DFT results

When the magnesium cyanamide (110) surface (I-42d) (film 6.3 angstroms in thickness) is calculated with HSE06, the surface energy is 0.33 J/m2.
We ran r2SCAN on the MnP-type palladium monogermanide (110) surface (Pnma) (film 9.1 angstroms in thickness) and found that its surface energy is 1.28 J/m2.
When the As1 P1 Sc2 (11-20) surface (R-3m) (film 5.6 angstroms in thickness) is calculated with HISS (remark: doubtful: it includes the strain energy of another functional's geometry), the surface energy is 1.77 J/m2.
When the (110) surface of Nb3Au (P4/mmm) (7.1 Å film) is calculated with HSE06 (remark: doubtful: it includes the strain energy of another functional's geometry), the surface energy is 2.08 J/m2.
When the Ba1 I1 Te1 (010) surface (Immm) (film 13.0 angstroms in thickness) is calculated with r²SCAN+D4+SOC (remark: doubtful: it includes the strain energy of another functional's geometry), the surface energy is 0.19 J/m2.
When the (11-20) surface of Ni3Cu (R-3m) (6.2 Å film) is calculated with HSE06 (remark: doubtful: it includes the strain energy of another functional's geometry), the surface energy is 1.72 J/m2.
We ran SOGGA on the (100) surface of Sc5AsTe5 (C2/m) (18.1 Å film) (remark: doubtful: it includes the strain energy of another functional's geometry) and found that its surface energy is 1.09 J/m2.
We ran PBEsol+D3(BJ) on the (11-20) surface plane of Na3LaCl6 (sodium lanthanum chloride) (R-3) (film 10.5 angstroms in thickness) (remark: doubtful: it includes the strain energy of another functional's geometry) and found that its surface energy is 0.48 J/m2.